Calculated properties

At the GGA-PBEsol level, the rubidium zinc phosphide Rb4ZnP2 in R-3m shows a second-order elastic constant C33 of 39.21 GPa, a second-order elastic constant C44 of 4.72 GPa, a maximum phonon frequency at Γ (simulation cell) of 407.4 cm^-1, a ν (Hill average) of 0.297, an aggregate compressional wave velocity VP of 2.980 km s⁻¹ and a polycrystalline transverse sound velocity of 1.602 km s⁻¹.

At the HSE level, Nb4WC2N3 in P3m1 shows a second-order elastic constant C33 of 800.0 GPa, a second-order elastic constant C44 of 176.0 GPa and a ν (Hill average) of 0.240.

At the r²SCAN level, the vanadium chromium germanide V3Cr3Ge2 in R32 shows a second-order elastic constant C33 of 382.9 GPa, a second-order elastic constant C44 of 142.1 GPa, a ν (Hill average) of 0.257, an aggregate compressional wave velocity VP of 7.269 km s⁻¹, a polycrystalline transverse sound velocity of 4.160 km s⁻¹ and a Debye characteristic temperature from elastic data of 594.2 K.

According to SG4, In2Ga4PSb5 in P3m1 has a second-order elastic constant C33 of 107.0 GPa, a second-order elastic constant C44 of 20.71 GPa, a ν (Hill average) of 0.293 and a Vickers hardness predicted by an empirical model of 3.599 GPa.

At the GGA-PBEsol level, intermetallic Mg2NbPd3 in P4/mmm shows a second-order elastic constant C33 of 159.4 GPa, a second-order elastic constant C44 of 85.87 GPa, a ν (Hill average) of 0.304, an aggregate compressional wave velocity VP of 5.068 km s⁻¹, a polycrystalline transverse sound velocity of 2.691 km s⁻¹ and a Debye characteristic temperature from elastic data of 358.9 K.

At the HSE level, Ba5Ga2Al3Sn in P-6m2 shows a second-order elastic constant C33 of 66.43 GPa, a second-order elastic constant C44 of 22.25 GPa and a ν (Hill average) of 0.204.

At the r²SCAN level, YSc2GaC in P4/mmm shows a second-order elastic constant C33 of 225.6 GPa, a second-order elastic constant C44 of 71.12 GPa, a ν (Hill average) of 0.170, an aggregate compressional wave velocity VP of 6.864 km s⁻¹, a polycrystalline transverse sound velocity of 4.328 km s⁻¹ and a Debye characteristic temperature from elastic data of 526.6 K.

At the GGA-PBEsol level, the hafnium niobium silicide HfNb2Si2 in P4/mbm shows a second-order elastic constant C33 of 318.7 GPa, a second-order elastic constant C44 of 133.6 GPa, a ν (Hill average) of 0.225, an aggregate compressional wave velocity VP of 6.448 km s⁻¹, a polycrystalline transverse sound velocity of 3.840 km s⁻¹ and a Debye characteristic temperature from elastic data of 501.0 K.

At the HSE level, the titanium niobium antimonide Ti2NbSb in P4/mmm shows a second-order elastic constant C33 of 305.4 GPa, a second-order elastic constant C44 of 82.05 GPa, a ν (Hill average) of 0.266, an aggregate compressional wave velocity VP of 5.944 km s⁻¹, a polycrystalline transverse sound velocity of 3.358 km s⁻¹ and a Debye characteristic temperature from elastic data of 425.4 K.

At the r²SCAN level, Co4ZnGa3 in R-3m shows a second-order elastic constant C33 of 379.4 GPa, a second-order elastic constant C44 of 92.71 GPa, a ν (Hill average) of 0.277, an aggregate compressional wave velocity VP of 6.050 km s⁻¹, a polycrystalline transverse sound velocity of 3.360 km s⁻¹ and a Debye characteristic temperature from elastic data of 494.3 K.

At the GGA-PBEsol level, intermetallic La2Pd6Al in P-3m1 shows a second-order elastic constant C33 of 164.9 GPa, a second-order elastic constant C44 of 32.17 GPa, a ν (Hill average) of 0.346, an aggregate compressional wave velocity VP of 4.363 km s⁻¹, a polycrystalline transverse sound velocity of 2.118 km s⁻¹ and a Debye characteristic temperature from elastic data of 268.2 K.

At the GGA-PBEsol level, the hafnium vanadium arsenide Hf6VAs2 in P-62m shows a second-order elastic constant C33 of 173.2 GPa, a second-order elastic constant C44 of 94.67 GPa, a ν (Hill average) of 0.300, an aggregate compressional wave velocity VP of 4.183 km s⁻¹, a polycrystalline transverse sound velocity of 2.238 km s⁻¹ and a Debye characteristic temperature from elastic data of 280.3 K.